First-principles data

Compound & Space group & Case & Theory & Remark & Voronoi spin population of the atom [electrons] \\
\hline
4H-SiC & P6$_3$mc, No. 186 & C–C complex ($\mathrm{C_{i}}$–$\mathrm{C_{Si}}$), 4H polytype, charge +1, spin 1/2, on the quasi-cubic site of Si, about Cs symmetry, nucleus: Si with 4 C at 1.86 to 1.89 Å, 2.6 Å from the atom with the most spin, mean of 2 alike & r2SCAN on HSE06 geometries & - & 0.026 \\
m-ZrO$_2$ & - & La–La complex ($\mathrm{La_{Zr}}$–$\mathrm{La_{Zr}}$), charge -1, spin 1/2, about C1 symmetry, nucleus: O with 3 Zr at 2.06 to 2.15 Å, 2.56 Å from the atom with the most spin & r2SCAN on HSE06 geometries & this charge is never the stable one & 0.081 \\